Relaxed structures from a DFT study of an N vacancy near the interface of amorphous Al2O3 on amorphous Si3N4

They can include metastable forms and reference structures, such as a clean host or a free molecule. Learned potentials proposed many of the starting structures, and made any amorphous part.

A periodic cell (Al52N71O78Si54, net moment 1 μB), relaxed in r2SCAN:
255
Lattice="11 0 0 0 11 0 0 0 22.616" pbc="T T T"
Si 0.88 6.191 0.139
Si 5.835 1.137 0.215
N 6.627 2.67 0.211
O 0.114 4.727 0.223
N 4.536 4.828 0.276
N 10.733 1.9 0.392
N 0.119 10.204 0.424
O 10.992 7.496 0.506
Si 10.119 8.868 0.715
Al 2.004 9.876 0.743
N 2.275 3.223 0.771
Si 6.009 4.179 0.773
Al 8.799 2.345 0.928
O 8.596 0.539 1.108
Si 3.165 1.743 1.056
N 2.199 6.038 1.187
N 1.971 0.603 1.298
Si 3.146 4.614 1.262
N 6.836 9.157 1.337
Si 3.329 7.319 1.419
Si 0.306 0.624 1.487
N 8.787 5.912 1.696
N 6.058 0.608 1.812
N 2.495 8.68 2.028
Si 7.463 10.681 1.965
N 9.49 8.941 2.264
N 6.409 4.597 2.375
N 4.731 6.995 2.385
Si 5.901 8.348 2.534
N 4.003 1.897 2.552
Si 8.785 7.358 2.647
N 8.878 3.1 2.678
Si 8.123 4.64 2.784
Si 4.878 0.417 3.045
N 3.63 4.516 2.977
N 10.932 0.266 3.111
N 4.833 9.585 3.146
Si 5.089 5.448 3.167
N 7.187 7.493 3.337
Si 3.181 9.319 3.466
Si 9.665 10.106 3.572
N 8.022 10.687 3.625
Si 3.321 2.97 3.708
N 9.846 7.082 3.94
N 2.808 10.994 3.894
N 1.576 2.623 3.954
Si 1.278 0.885 4.058
Si 9.061 2.312 4.267
N 8.34 5.091 4.46
N 5.572 0.722 4.558
Si 7.203 6.439 4.701
Si 10.074 5.581 4.753
N 5.652 5.685 4.783
Si 7.163 0.352 4.988
Si 0.59 3.631 5.05
N 2.726 8.833 5.124
N 10.041 9.468 5.148
N 7.706 2.053 5.297
N 3.959 2.803 5.336
Si 9.485 7.858 5.443
N 10.237 2.742 5.552
Si 2.689 10.536 5.588
N 1.127 0.279 5.683
Si 4.871 1.42 5.902
N 7.751 7.472 5.942
N 10.29 6.562 6.212
Si 5.192 5.546 6.417
N 7.18 10.269 6.364
Si 10.856 10.411 6.357
N 1.456 3.843 6.514
Si 2.953 7.868 6.491
N 3.787 0.311 6.618
Si 7.215 2.912 6.747
Si 3.134 3.481 6.686
N 4.632 7.264 6.706
N 9.723 0.486 7.075
N 3.777 4.978 7.056
Si 7.255 8.623 7.067
N 6.033 1.685 7.18
Si 10.037 2.145 7.212
N 6.288 4.397 7.23
N 1.845 6.764 7.256
Si 0.167 6.5 7.607
N 0.457 9.425 7.619
Si 8.331 10.688 7.57
N 8.627 2.892 7.819
N 8.763 9.021 7.768
N 3.206 9.004 7.85
N 3.438 2.55 8.109
Si 3.509 0.856 8.216
Si 0.856 3.951 8.18
Si 4.577 8.013 8.235
Si 2.935 5.862 8.26
N 0.271 2.386 8.48
N 10.674 5.081 8.529
N 6.213 8.395 8.545
Si 10.167 8.884 8.637
Si 1.833 9.658 8.638
N 2.04 0.328 8.831
Si 6.258 1.16 8.823
Si 6.051 4.097 9.013
N 10.675 7.384 8.985
N 7.599 0.088 9.07
N 2.145 4.623 9.089
N 4.758 0.528 9.37
N 3.833 6.898 9.391
Si 8.295 3.273 9.476
N 6.704 2.589 9.581
Si 3.264 3.448 9.594
N 7.519 4.853 9.566
Si 1.196 1.545 9.697
N 4.674 4.328 9.986
Si 10.581 6.066 9.989
N 9.943 9.823 9.994
Si 6.217 8.453 10.279
N 1.619 9.158 10.276
Si 8.397 10.354 10.436
N 2.35 2.464 10.636
Al 3.089 8.137 10.699
N 9.356 3.097 10.822
N 4.723 9.129 10.825
Si 7.665 5.761 10.905
O 6.299 6.765 10.859
Si 4.597 10.873 10.933
N 0.293 0.858 11
Al 4.578 5.819 11.043
O 9.216 6.213 10.961
Si 0.324 10.065 10.976
O 0.73 5.961 11.09
N 7.496 9.061 11.197
Si 9.851 1.623 11.57
N 8.666 0.457 11.677
O 3.269 0.112 11.935
O 3.452 6.926 11.952
N 5.689 0.462 12.114
Al 2.655 1.768 12.316
Al 9.229 4.031 12.427
O 7.658 4.983 12.44
O 0.023 9.609 12.454
O 4.969 5.174 12.799
Al 0.945 5.823 12.787
Al 7.361 0.324 12.887
Al 7.307 8.475 12.973
O 3.99 2.784 13.075
O 9.836 2.353 13.191
O 10.56 4.742 13.273
Al 5.359 1.785 13.424
O 1.985 4.456 13.355
Al 4.731 10.27 13.38
Al 4.304 7.284 13.486
O 6.165 7.256 13.487
O 1.437 1.715 13.715
O 1.158 7.213 13.729
Al 9.942 9.734 13.726
Al 6.492 5.5 13.818
O 8.885 8.276 13.804
O 7.094 1.8 13.922
Al 0.618 3.372 13.91
Al 3.682 4.415 13.932
O 3.929 8.891 13.927
O 6.619 9.866 13.883
O 8.746 10.92 14.254
O 4.487 0.617 14.477
Al 8.805 1.721 14.843
O 3.821 6.179 14.778
O 0.268 9.871 14.92
Al 0.886 8.212 15.04
Al 0.999 0.545 15.052
O 7.872 5.971 15.077
O 5.962 4.286 15.153
Al 8.821 7.423 15.4
O 8.753 3.426 15.497
Al 7.469 10.266 15.553
O 10.502 1.269 15.711
O 0.554 3.574 15.686
O 3.394 3.683 15.651
O 10.53 7.399 15.968
O 2.341 0.138 16.106
Al 4.259 0.268 16.194
Al 7.476 4.575 16.185
Al 3.105 6.769 16.242
O 2.205 8.289 16.208
O 8.101 8.77 16.329
O 8.167 0.87 16.434
O 6.029 10.698 16.431
Al 4.954 3.468 16.503
O 1.757 5.684 16.588
Al 10.073 3.57 16.657
Al 1.98 3.931 16.679
O 4.876 1.767 16.898
Al 0.17 6.286 17.187
Al 6.617 1.312 17.293
O 9.783 5.185 17.343
Al 2.331 9.729 17.27
Al 9.91 0.802 17.354
O 6.817 3.198 17.36
O 6.808 5.677 17.555
O 4.161 6.82 17.645
O 3.983 10.119 17.591
O 9.602 2.483 17.978
O 4.54 4.164 18.093
O 9.564 10.178 18.051
Al 5.857 6.973 18.217
Al 8.205 8.95 18.221
O 0.489 0.788 18.343
O 1.5 3.417 18.303
O 6.361 8.61 18.296
O 1.349 9.261 18.609
Al 5.415 10.1 18.63
O 6.704 0.381 18.835
Al 6.302 4.343 18.753
O 0.825 6.432 18.802
O 8.961 7.432 18.825
Al 3.675 6.195 19.281
Al 10.976 10.271 19.275
Al 1.474 1.898 19.401
Al 9.175 5.758 19.385
Al 9.217 3.142 19.542
Al 4.015 3.352 19.648
O 7.911 4.458 19.605
O 3.262 1.774 19.678
O 10.347 4.47 19.766
O 5.394 6.12 19.814
Al 1.103 4.801 19.908
Al 1.283 7.812 19.858
O 2.947 4.777 19.985
O 3.101 7.698 19.986
O 7.999 9.438 20.081
O 5.695 3.409 20.189
O 4.523 10.157 20.161
Al 7.892 0.282 20.291
O 9.788 0.25 20.437
O 8.104 2.07 20.35
O 10.859 8.764 20.399
Al 9.207 8.163 20.607
O 1.402 0.508 20.687
O 1.035 3.123 20.9
Al 3.324 0.334 20.951
O 9.086 6.431 21.099
Al 7.219 3.396 21.211
O 1.147 6.309 21.152
Al 4.108 8.688 21.165
O 5.917 8.072 21.427
Al 10.935 0.491 21.684
O 6.744 0.062 21.781
Al 5.348 6.324 21.853
O 2.87 9.746 21.876
Al 7.048 9.231 22.149
O 8.811 3.701 22.229
O 6.85 5.25 22.229
O 8.858 8.766 22.278
N 4.188 1.21 22.389
Al 8.736 5.445 22.545
O 3.933 7.44 22.492
Si 0.781 3.236 22.553

A periodic cell (Al52N71O78Si54, charge -1), relaxed in r2SCAN:
255
Lattice="11 0 0 0 11 0 0 0 22.616" pbc="T T T"
Si 0.868 6.191 0.139
Si 5.812 1.115 0.222
N 6.575 2.655 0.18
O 0.106 4.726 0.214
N 4.482 4.827 0.211
N 10.718 1.903 0.401
O 10.978 7.499 0.49
N 0.096 10.206 0.45
Si 5.942 4.163 0.714
Si 10.099 8.863 0.728
N 2.263 3.214 0.768
Al 1.986 9.878 0.764
Al 8.803 2.345 0.957
O 8.581 0.539 1.087
Si 3.149 1.732 1.074
N 2.19 6.044 1.177
N 1.944 0.604 1.312
Si 3.127 4.612 1.252
Si 3.325 7.322 1.438
N 6.868 9.146 1.415
Si 0.279 0.633 1.52
N 8.739 5.948 1.619
N 6.044 0.588 1.815
N 2.514 8.694 2.038
Si 7.471 10.704 1.997
N 6.351 4.615 2.284
N 9.507 8.908 2.29
N 4.736 6.991 2.388
N 4.008 1.888 2.55
Si 5.928 8.315 2.6
N 8.83 3.134 2.653
Si 8.059 4.68 2.65
Si 8.818 7.315 2.674
N 3.63 4.497 2.948
Si 4.869 0.403 3.068
N 10.895 0.304 3.151
Si 5.071 5.438 3.163
N 4.856 9.561 3.197
N 7.222 7.419 3.39
Si 3.195 9.301 3.497
Si 9.676 10.077 3.594
N 8.08 10.764 3.631
Si 3.316 2.962 3.71
N 9.822 6.908 3.944
N 2.828 10.991 3.894
N 1.603 2.601 3.965
Si 1.281 0.897 4.07
Si 8.798 3.184 4.438
N 8.154 4.839 4.378
Si 0.438 6.248 4.521
N 5.608 0.752 4.553
Si 7.256 6.291 4.727
N 5.624 5.668 4.781
Si 7.217 0.427 4.975
Si 0.604 3.752 4.984
N 10.03 9.386 5.137
N 2.76 8.855 5.159
N 7.689 2.167 5.297
N 3.981 2.817 5.338
Si 9.506 7.706 5.416
N 10.194 2.872 5.491
Si 2.698 10.545 5.594
N 1.122 0.254 5.677
Si 4.884 1.429 5.895
N 7.817 7.338 5.997
N 10.633 6.731 6.147
N 7.213 10.262 6.322
Si 10.847 10.364 6.327
Si 5.179 5.541 6.411
N 1.464 3.806 6.52
Si 2.968 7.844 6.493
N 3.795 0.328 6.615
Si 3.133 3.475 6.689
N 4.655 7.255 6.71
Si 7.188 2.913 6.79
N 9.719 0.497 6.997
Si 7.3 8.596 7.032
Si 10.033 2.169 7.137
N 3.785 4.967 7.084
N 6.043 1.662 7.186
N 6.285 4.397 7.246
N 1.917 6.787 7.381
Si 8.34 10.692 7.545
Si 0.238 6.552 7.645
N 0.467 9.437 7.63
N 8.627 2.881 7.821
N 8.767 9.035 7.78
N 3.24 9.009 7.863
N 3.467 2.549 8.12
Si 3.521 0.858 8.215
Si 0.864 3.954 8.159
Si 4.604 8.012 8.23
Si 2.978 5.84 8.313
N 0.256 2.39 8.465
N 10.695 5.107 8.513
N 6.239 8.397 8.537
Si 10.175 8.894 8.634
Si 1.854 9.658 8.631
N 2.052 0.331 8.829
Si 6.268 1.154 8.828
Si 6.052 4.099 9.023
N 10.659 7.398 9.021
N 7.62 0.1 9.059
N 2.15 4.607 9.113
N 4.769 0.519 9.37
N 3.89 6.895 9.418
Si 8.305 3.267 9.472
N 6.708 2.589 9.583
Si 3.273 3.436 9.603
N 7.526 4.849 9.571
Si 1.191 1.55 9.676
N 4.679 4.325 10.005
Si 10.592 6.057 9.989
N 9.963 9.85 9.985
Si 6.241 8.457 10.265
N 1.641 9.165 10.277
Si 8.416 10.365 10.423
N 2.358 2.446 10.637
Al 3.114 8.145 10.691
N 9.365 3.098 10.821
N 4.752 9.132 10.846
Si 7.672 5.753 10.911
O 6.325 6.772 10.873
Si 4.614 10.874 10.93
N 0.309 0.865 11.005
Al 4.588 5.833 11.043
O 9.236 6.159 10.991
Si 0.341 10.071 10.969
O 0.743 5.958 11.093
N 7.518 9.069 11.187
Si 9.865 1.629 11.57
N 8.678 0.462 11.678
O 3.289 0.097 11.956
O 3.459 6.94 11.96
N 5.698 0.481 12.107
Al 2.654 1.757 12.314
Al 9.244 4.058 12.405
O 7.653 4.976 12.448
O 0.031 9.604 12.445
O 4.969 5.179 12.802
Al 0.952 5.827 12.789
Al 7.364 0.331 12.877
Al 7.304 8.481 12.959
O 3.989 2.786 13.072
O 9.853 2.366 13.192
O 10.563 4.755 13.28
Al 5.363 1.792 13.42
O 1.983 4.455 13.356
Al 4.711 10.281 13.36
Al 4.306 7.296 13.493
O 6.167 7.263 13.493
O 1.442 1.712 13.72
O 1.167 7.213 13.738
Al 9.941 9.74 13.708
Al 6.489 5.503 13.815
O 8.884 8.281 13.794
O 7.098 1.802 13.923
Al 0.61 3.37 13.905
Al 3.681 4.416 13.925
O 6.623 9.874 13.867
O 3.936 8.901 13.95
O 8.751 10.926 14.251
O 4.483 0.624 14.469
Al 8.806 1.727 14.842
O 3.82 6.183 14.779
O 0.263 9.876 14.911
Al 0.878 8.219 15.039
Al 0.997 0.546 15.054
O 5.958 4.285 15.147
O 7.868 5.973 15.079
Al 8.815 7.429 15.39
O 8.752 3.428 15.503
Al 7.468 10.271 15.536
O 3.389 3.684 15.645
O 10.502 1.273 15.714
O 0.549 3.576 15.682
O 10.522 7.402 15.962
O 2.339 0.134 16.108
Al 4.26 0.261 16.183
Al 7.469 4.573 16.179
Al 3.094 6.772 16.237
O 2.191 8.292 16.215
O 8.095 8.777 16.317
O 8.166 0.873 16.435
O 6.028 10.707 16.405
Al 4.947 3.461 16.496
O 1.748 5.685 16.582
Al 10.073 3.571 16.662
Al 1.975 3.932 16.675
O 4.863 1.763 16.897
Al 0.164 6.294 17.185
Al 6.606 1.302 17.288
O 6.804 3.192 17.347
O 9.781 5.189 17.342
Al 2.331 9.732 17.278
Al 9.906 0.806 17.355
O 6.795 5.674 17.549
O 4.147 6.825 17.642
O 3.987 10.115 17.587
O 9.597 2.486 17.981
O 9.574 10.177 18.036
O 4.528 4.164 18.081
Al 5.845 6.972 18.213
Al 8.206 8.953 18.205
O 0.481 0.794 18.349
O 1.489 3.414 18.295
O 6.35 8.608 18.284
O 1.351 9.272 18.622
Al 6.292 4.333 18.739
Al 5.402 10.09 18.651
O 6.681 0.375 18.833
O 0.825 6.44 18.797
O 8.961 7.43 18.791
Al 3.659 6.203 19.278
Al 10.968 10.278 19.283
Al 1.457 1.905 19.412
Al 9.16 5.757 19.353
Al 9.208 3.138 19.55
Al 3.998 3.353 19.637
O 7.902 4.448 19.584
O 3.244 1.775 19.685
O 10.334 4.476 19.762
O 5.376 6.134 19.809
Al 1.088 4.808 19.914
Al 1.272 7.816 19.866
O 2.931 4.78 19.968
O 3.09 7.7 19.994
O 8.009 9.439 20.033
O 5.681 3.398 20.164
O 4.496 10.153 20.17
Al 7.877 0.264 20.298
O 8.086 2.056 20.336
O 9.777 0.248 20.446
O 10.843 8.764 20.395
Al 9.186 8.17 20.595
O 1.38 0.511 20.697
O 1.018 3.125 20.897
Al 3.293 0.33 20.964
O 1.13 6.31 21.147
O 9.055 6.436 21.064
Al 7.195 3.375 21.2
Al 4.086 8.692 21.184
O 5.915 8.081 21.453
Al 10.916 0.486 21.707
O 6.726 0.028 21.789
Al 5.32 6.326 21.845
O 2.829 9.739 21.878
O 8.783 3.692 22.219
O 6.812 5.225 22.169
Al 7.029 9.216 22.233
O 8.839 8.774 22.273
N 4.162 1.181 22.402
Al 8.686 5.445 22.493
O 3.923 7.449 22.502
Si 0.77 3.233 22.558

A periodic cell (Al52N71O78Si54, net moment 1 μB), relaxed in r2SCAN:
255
Lattice="11 0 0 0 11 0 0 0 22.616" pbc="T T T"
Si 0.868 6.189 0.138
Si 5.811 1.12 0.216
N 6.576 2.659 0.182
O 0.104 4.726 0.225
N 4.477 4.83 0.22
N 10.717 1.904 0.399
N 0.099 10.207 0.45
O 10.983 7.497 0.501
Si 5.941 4.168 0.71
Si 10.105 8.862 0.722
N 2.256 3.213 0.781
Al 1.986 9.881 0.768
Al 8.8 2.346 0.949
O 8.588 0.539 1.093
Si 3.146 1.733 1.075
N 2.182 6.044 1.196
N 1.942 0.605 1.337
Si 3.122 4.613 1.254
Si 3.324 7.321 1.429
N 6.875 9.143 1.41
Si 0.273 0.635 1.511
N 8.739 5.95 1.622
N 6.048 0.592 1.812
N 2.503 8.686 2.046
Si 7.472 10.704 1.99
N 6.347 4.615 2.288
N 9.513 8.905 2.291
N 4.73 6.996 2.394
N 4.007 1.887 2.556
Si 8.051 4.682 2.645
Si 5.924 8.321 2.591
N 8.83 3.138 2.656
Si 8.789 7.33 2.65
N 3.62 4.506 2.963
N 10.887 0.31 3.146
Si 4.881 0.408 3.061
Si 5.069 5.442 3.161
N 4.856 9.568 3.192
N 7.214 7.426 3.393
Si 3.199 9.305 3.489
Si 9.672 10.086 3.583
N 8.076 10.761 3.63
Si 3.332 2.964 3.711
N 9.797 6.931 3.943
N 2.822 10.984 3.897
Si 1.282 0.88 4.05
N 1.599 2.604 3.961
Si 8.774 3.18 4.432
N 8.161 4.851 4.376
N 5.608 0.747 4.553
Si 0.171 6.073 4.58
Si 7.243 6.295 4.726
N 5.62 5.672 4.784
Si 7.214 0.419 4.976
Si 0.639 3.657 5.026
N 2.743 8.832 5.149
N 10.038 9.398 5.13
N 7.686 2.165 5.303
N 3.979 2.806 5.34
Si 9.486 7.755 5.434
N 10.183 2.887 5.49
Si 2.688 10.537 5.591
N 1.119 0.263 5.668
Si 4.882 1.414 5.898
N 7.817 7.342 5.993
N 10.619 6.729 6.139
N 7.21 10.256 6.321
Si 10.849 10.378 6.329
Si 5.189 5.544 6.419
N 1.476 3.806 6.521
Si 3.002 7.874 6.515
N 3.788 0.316 6.614
Si 3.154 3.471 6.697
N 4.675 7.265 6.723
Si 7.18 2.909 6.801
N 9.714 0.503 6.99
Si 7.292 8.593 7.043
N 3.789 4.971 7.073
N 6.039 1.653 7.188
Si 10.022 2.173 7.154
N 6.285 4.395 7.251
N 1.933 6.78 7.33
Si 8.34 10.688 7.542
Si 0.264 6.558 7.639
N 0.474 9.442 7.62
N 8.62 2.883 7.829
N 8.786 9.026 7.75
N 3.248 9.014 7.875
N 3.468 2.547 8.121
Si 3.521 0.854 8.218
Si 0.86 3.958 8.168
Si 2.985 5.843 8.305
Si 4.614 8.014 8.255
N 0.254 2.395 8.46
N 10.695 5.12 8.492
N 6.253 8.391 8.548
Si 10.184 8.899 8.631
Si 1.855 9.665 8.639
N 2.046 0.337 8.824
Si 6.265 1.142 8.832
Si 6.05 4.093 9.035
N 10.698 7.408 9.004
N 7.617 0.084 9.053
N 2.15 4.612 9.1
N 4.765 0.512 9.373
N 3.881 6.893 9.417
Si 8.298 3.263 9.487
N 6.703 2.579 9.584
Si 3.268 3.437 9.606
N 7.521 4.841 9.582
Si 1.187 1.551 9.681
N 4.673 4.326 10.004
Si 10.583 6.071 9.98
N 9.956 9.842 9.981
Si 6.244 8.453 10.281
N 1.638 9.166 10.278
Si 8.411 10.36 10.428
N 2.347 2.454 10.636
Al 3.108 8.142 10.703
N 9.364 3.102 10.828
N 4.746 9.126 10.83
Si 7.676 5.761 10.912
O 9.219 6.229 10.947
O 6.319 6.769 10.872
Si 4.606 10.867 10.938
N 0.299 0.863 10.997
Si 0.334 10.069 10.971
Al 4.591 5.825 11.057
O 0.727 5.947 11.085
N 7.515 9.069 11.2
Si 9.859 1.626 11.57
N 8.666 0.468 11.668
O 3.276 0.102 11.942
O 3.458 6.932 11.963
N 5.692 0.469 12.114
Al 2.654 1.759 12.315
Al 9.231 4.023 12.44
O 7.671 4.989 12.447
O 0.016 9.607 12.444
O 4.977 5.171 12.801
Al 0.944 5.823 12.784
Al 7.364 0.327 12.881
Al 7.306 8.478 12.973
O 3.988 2.785 13.068
O 9.841 2.351 13.194
O 10.561 4.742 13.277
Al 5.361 1.791 13.423
O 1.986 4.458 13.353
Al 4.728 10.278 13.382
Al 4.303 7.296 13.498
O 6.163 7.261 13.493
O 1.438 1.712 13.717
O 1.156 7.214 13.725
Al 9.941 9.731 13.721
Al 6.492 5.504 13.82
O 8.883 8.274 13.803
O 7.097 1.803 13.918
Al 0.622 3.372 13.911
Al 3.683 4.415 13.928
O 3.928 8.901 13.94
O 6.618 9.87 13.878
O 8.747 10.92 14.247
O 4.483 0.627 14.477
Al 8.804 1.72 14.845
O 3.82 6.18 14.779
O 0.267 9.87 14.913
Al 0.882 8.211 15.037
Al 0.996 0.543 15.053
O 5.957 4.282 15.148
O 7.866 5.971 15.082
Al 8.816 7.424 15.399
O 8.752 3.427 15.496
Al 7.465 10.268 15.546
O 3.387 3.681 15.645
O 10.5 1.267 15.712
O 0.55 3.574 15.686
O 10.525 7.397 15.963
O 2.336 0.134 16.108
Al 4.254 0.264 16.193
Al 7.468 4.57 16.182
Al 3.097 6.767 16.241
O 2.196 8.287 16.211
O 8.093 8.772 16.323
O 8.162 0.868 16.433
O 6.023 10.701 16.417
Al 4.946 3.46 16.495
O 1.751 5.682 16.587
Al 10.071 3.57 16.659
Al 1.976 3.929 16.68
O 4.863 1.763 16.903
Al 0.166 6.29 17.186
Al 6.605 1.301 17.291
O 6.809 3.189 17.348
O 9.779 5.187 17.347
Al 2.326 9.727 17.275
Al 9.905 0.802 17.355
O 6.796 5.672 17.557
O 4.148 6.823 17.647
O 3.979 10.115 17.593
O 9.595 2.483 17.976
O 9.562 10.178 18.043
O 4.532 4.164 18.081
Al 5.844 6.97 18.22
Al 8.198 8.951 18.21
O 1.49 3.413 18.301
O 6.348 8.607 18.292
O 0.478 0.79 18.354
O 1.34 9.264 18.614
Al 5.4 10.092 18.647
Al 6.296 4.325 18.737
O 6.685 0.374 18.837
O 0.82 6.434 18.802
O 8.96 7.431 18.799
Al 9.164 5.753 19.35
Al 3.654 6.208 19.282
Al 10.961 10.27 19.278
Al 1.46 1.901 19.41
Al 9.208 3.135 19.542
Al 3.998 3.354 19.634
O 7.902 4.446 19.59
O 3.247 1.775 19.687
O 10.334 4.469 19.766
O 5.369 6.14 19.821
Al 1.09 4.802 19.909
Al 1.268 7.815 19.863
O 2.932 4.781 19.97
O 3.084 7.706 19.996
O 8 9.435 20.053
O 5.681 3.399 20.168
O 4.498 10.156 20.172
Al 7.878 0.265 20.295
O 8.093 2.056 20.343
O 9.776 0.242 20.446
O 10.844 8.763 20.402
Al 9.188 8.166 20.595
O 1.386 0.514 20.703
O 1.023 3.126 20.903
Al 3.297 0.334 20.961
O 9.059 6.433 21.066
Al 7.197 3.375 21.196
O 1.134 6.306 21.152
Al 4.084 8.696 21.182
O 5.907 8.084 21.46
Al 10.917 0.486 21.699
O 6.726 0.035 21.793
Al 5.317 6.327 21.83
O 2.84 9.746 21.891
O 8.78 3.695 22.233
O 6.809 5.232 22.177
Al 7.033 9.219 22.216
O 8.842 8.766 22.28
N 4.159 1.185 22.407
Al 8.685 5.447 22.489
O 3.913 7.445 22.498
Si 0.768 3.235 22.557
